DFT results

Q: What does r2SCAN with HSE06 band edges give for crystalline TcW on amorphous HfSiO4 with 4.5 O/nm² between them (remark: a learned potential made the glass; doubtful)?
A: The hole barrier is 3.965 eV.

Task: estimate the r2SCAN with hybrid band edges result for amorphous Si1O0.44N1.04 on 4H-SiC (remark: a learned potential made the glass).
Answer: hole barrier 0.62 eV

Task: estimate the r2SCAN with HSE06 band edges result for a largely disordered Be3Al gate on HfSiO4, with 2 O/nm² at the interface (remark: a learned potential made the glass; doubtful).
Answer: hole barrier 4.821 eV

Q: What does r2SCAN with HSE06 band edges give for a Ni3Y gate on SiO2 (remark: a learned potential made the glass; doubtful)?
A: The hole barrier is 5.615 eV.

Q: What does r2SCAN with HSE06 band edges give for a crystalline Mo3WC4 gate on HfSiO4, with 4.5 O/nm² at the interface (remark: a learned potential made the glass; doubtful)?
A: The hole barrier is 4.113 eV.

Task: estimate the r2SCAN with hybrid band edges result for the Ga2Zr2O7/GaN insulator-semiconductor interface (remark: a learned potential made the glass).
Answer: hole barrier 1.136 eV

Q: What does r2SCAN with hybrid band edges give for the BTaO4/GaN insulator-semiconductor interface (remark: a learned potential made the glass)?
A: The hole barrier is 1.663 eV.

Q: What does r2SCAN with HSE06 band edges give for a largely disordered HfNi gate on HfO2, with 7 O/nm² at the interface (remark: a learned potential made the glass; doubtful)?
A: The hole barrier is 4.205 eV.

Task: estimate the r2SCAN with HSE06 band edges result for crystalline Be on amorphous HfO2 with 4.5 O/nm² between them (remark: a learned potential made the glass; doubtful).
Answer: hole barrier 4.35 eV

Q: What does r2SCAN with HSE06 band edges give for a crystalline Ti3HfN4 gate on HfO2, with 2 O/nm² at the interface (remark: a learned potential made the glass; doubtful)?
A: The hole barrier is 3.963 eV.

Task: estimate the r2SCAN with HSE06 band edges result for a crystalline Pt3Ti gate on Al2O3, with 7 O/nm² at the interface (remark: a learned potential made the glass; doubtful).
Answer: hole barrier 2.403 eV

Q: What does r2SCAN+rVV10 with HSE06 band edges give for 1L BiOBr supported on In (101) (remark: this method failed a lab check: a barrier's change between two contacts, against spectra)?
A: The hole barrier is 3.513 eV.

Task: estimate the r2SCAN with HSE06 band edges result for crystalline ScTaN2 on amorphous HfO2 with 4.5 O/nm² between them (remark: a learned potential made the glass; doubtful).
Answer: hole barrier 3.652 eV

Q: What does r2SCAN+rVV10 with HSE06 band edges give for P63/mmc Ta2GaC(0001) on Cmc21 Bi2SiO5(110) (remark: this method failed a lab check: a barrier's change between two metals on one substrate)?
A: The hole barrier is 2.76 eV.

Task: estimate the r2SCAN with hybrid band edges result for the In2O3/GaN insulator-semiconductor interface (remark: a learned potential made the glass).
Answer: hole barrier 1.083 eV

Q: What does r2SCAN with HSE06 band edges give for a crystalline Rh3Cr gate on HfO2, with 7 O/nm² at the interface (remark: a learned potential made the glass; doubtful)?
A: The hole barrier is 2.556 eV.

Task: estimate the r2SCAN with HSE06 band edges result for a Ni3Mo gate on SiO2 (remark: a learned potential made the glass; doubtful).
Answer: hole barrier 4.851 eV

Task: estimate the r2SCAN with HSE06 band edges result for a crystalline MoC gate on Al2O3, with 7 O/nm² at the interface (remark: a learned potential made the glass; doubtful).
Answer: hole barrier 2.992 eV

Task: estimate the r2SCAN with HSE06 band edges result for largely disordered CdRe on amorphous HfO2 with 2 O/nm² between them (remark: a learned potential made the glass; doubtful).
Answer: hole barrier 3.707 eV

Task: estimate the r2SCAN with hybrid band edges result for the B0.7La0.3O1.5/4H-SiC insulator-semiconductor interface (remark: a learned potential made the glass).
Answer: hole barrier 2.263 eV

Task: estimate the r2SCAN with HSE06 band edges result for a largely disordered NiSr gate on ZrO2, with 7 O/nm² at the interface (remark: a learned potential made the glass; doubtful).
Answer: hole barrier 4.375 eV

Q: What does r2SCAN with HSE06 band edges give for a crystalline Ta3TiN4 gate on Al2O3, with 4.5 O/nm² at the interface (remark: a learned potential made the glass; doubtful)?
A: The hole barrier is 3.559 eV.

Q: What does r2SCAN with HSE06 band edges give for a crystalline Hf3NbC4 gate on Al2O3, with 4.5 O/nm² at the interface (remark: a learned potential made the glass; doubtful)?
A: The hole barrier is 4.435 eV.

Q: What does r2SCAN with HSE06 band edges give for a Mg3In gate on Al2O3 (remark: a learned potential made the glass; doubtful)?
A: The hole barrier is 4.859 eV.

Q: What does r2SCAN with HSE06 band edges give for an In3Re gate on SiO2 (remark: a learned potential made the glass; doubtful)?
A: The hole barrier is 5.133 eV.

Q: What does r2SCAN with hybrid band edges give for the Y0.6Be0.4O1.3/GaN insulator-semiconductor interface (remark: a learned potential made the glass)?
A: The hole barrier is 1.427 eV.

Q: What does r2SCAN with hybrid band edges give for the Si3N4/4H-SiC insulator-semiconductor interface (remark: a learned potential made the glass)?
A: The hole barrier is 0.378 eV.
Experimentally, the interface of SiC with Si3N4 has a valence band offset of 0.6 eV (SiC's edge is the higher, film, 6H-SiC (0001) with graphene interlayer, XPS).

Task: estimate the r2SCAN with hybrid band edges result for amorphous Al0.5La0.5O0.91N0.39 on GaN (remark: a learned potential made the glass).
Answer: hole barrier -0.426 eV

Task: estimate the r2SCAN with hybrid band edges result for amorphous Zr0.6La0.4O1.8 on 4H-SiC (remark: a learned potential made the glass).
Answer: hole barrier 2.172 eV

Task: estimate the r2SCAN with HSE06 band edges result for an AlSb gate on SiO2 (remark: a learned potential made the glass; doubtful).
Answer: hole barrier 4.946 eV

Q: What does r2SCAN with HSE06 band edges give for CoTi on amorphous HfO2 (remark: a learned potential made the glass; doubtful)?
A: The hole barrier is 4.187 eV.

Q: What does r2SCAN with hybrid band edges give for amorphous Si0.8Ti0.2O1.71N0.19 on 4H-SiC (remark: a learned potential made the glass)?
A: The hole barrier is 2.382 eV.